Computed values

We ran r2SCAN on Si-site Mn at the symmetric tilt grain boundary with (112) boundary plane and [1-10] tilt axis in C11b MoSi<sub>2</sub> (on the Si site under the strongest compression, 1 solute/0.82 nm²) (remark: not checked against measurements) and found that its E<sub>seg</sub> vs. substitutional solute in bulk MoSi<sub>2</sub> (E<sub>seg</sub> < 0: segregation favored) is -0.14 eV. We ran r2SCAN on Si substituting for Mo at the coincidence interface of tetragonal MoSi2(110) with TiN(001) (substituting for Mo 1.2 Å from the interface plane, one antisite atom per 1.06 nm², matched at 6:12 surface cells, rotated by 1.7°, TiN strained by 2.7% and -3.8%) (remark: not checked against measurements; an idealized interface, with no sites tried inside the TiN) and found that its E<sub>seg</sub> vs. substitutional solute in bulk MoSi<sub>2</sub> (E<sub>seg</sub> < 0: segregation favored) is -3.30 eV. We ran PBEsol on Si on the Mo site at the coincidence interface between tetragonal MoSi<sub>2</sub>(110) and Ta-terminated TaN(0001) in the WC structure (one antisite in an interface area of 0.71 nm², surface-cell ratio 4:9, relative rotation 0.1°, mismatch accommodated in TaN (2.8%, 2.5%)) (remark: not checked against measurements; an idealized interface, with no sites tried inside the TaN) and found that its E<sub>seg</sub>,min (from a substitutional site in bulk MoSi<sub>2</sub>, negative if bound) is -3.81 eV.